Simulation summary

Task: estimate the optB88-vdW//r2SCAN+rVV10 result for the reaction O-H* + MoCl5 → O-MoCl4* + HCl at a full inhibitor layer of (3-aminopropyl)triethoxysilane (bound by APTES + H* → SiC7H18NO2* + C2H6O; 1.4 per nm²), less one molecule per cell, on a-SiO2 (4.1 OH/nm²) (1.45 nm² of surface per supercell) (remark: not checked against measurements; an unconfirmed saddle; one patch of a glass that a learned potential made; the slab has a lower form).
Answer: TS energy relative to separated reactants -0.48 eV, activation barrier from the adsorbed state 1.05 eV and change in transition-state energy on inhibition, inhibited minus uninhibited, most favourable site on each surface 0.14 eV